Simulation summary

Task: estimate the HSE result for BaAu₂In₂ (space group I4/mmm, no. 139) (remark: without LO-TO splitting).
Answer: highest zone-center phonon frequency 135 cm⁻¹

In experiments on PbSnS2 (Pnma), the optical gap is 1.05 eV.
Q: What does GGA-PBEsol give for PbSnS₂ (space group R3m, no. 160)?
A: The calculated band gap is 0.32 eV.